Crystal & Space group & Case & measured & Functional & Computed band gap [eV] \\
\hline
IrCu$_3$ & Pmmm, #47 & in the IrRh$_3$ lattice & - & hybrid DFT (HSE06) & 0.00 \\
KAlSe$_2$ & I4/mcm, #140 & - & - & DD-r2SCANH & 4.76 \\
Cu$_2$ZnSnS$_2$TeSe & Cm, #8 & - & - & TASK & 0.40 \\
Sc$_2$RuMg & P4/mmm, #123 & at 1.5 gigapascals & - & DFT-PBEsol & 0.00 \\
Au$_5$SiSb & P4/mmm, #123 & - & - & DFT (LDA) & 0.00 \\
CdTa$_2$O$_6$ & Imm2, #44 & - & - & hybrid DFT (HSE06) & 4.21 \\
Sr$_5$Ca$_3$N$_4$Se & Cm, #8 & - & - & hybrid DFT (HSE06) & 0.69 \\
ordered Sn$_{0.125}$Ge$_{0.25}$Si$_{0.625}$ & Pmm2, #25 & - & - & hybrid DFT (HSE06) & 0.83 \\
Ba$_2$Pt$_2$Zn & Immm, #71 & - & - & TM & 0.00 \\
InGa$_2$BN$_4$ & Pm, #6 & - & - & WC & 1.16 \\
BaSrAgBi & F-43m & +4.5% biaxial strain in the (111) plane & - & GW (G₀W₀@r2SCAN) & 0.42 \\
ordered In$_{0.5}$Al$_{0.5}$N & P3m1, #156 & uniaxially strained by -0.8% along [1-100] & In0.5Al0.5N (alloy, wurtzite, P63mc): optical gap 2.56 eV (film, sputtered on sapphire, degenerate n-type 10^20-10^21 cm-3, Burstein-Moss shifted) & DD-r2SCANH & 2.38 \\